GaInZnO4 [R3m], lanthanum incorporated on the zinc sublattice, ordered model, charge +1 | HSE06 (remark: its small supercell probably lowers the symmetry) | La self-force constant along the softest principal axis 14.9 eV/Å² | middle eigenvalue of the on-site force-constant matrix of La 15.1 eV/Å² | on-site IFC of La (stiffest axis) 22.0 eV/Å²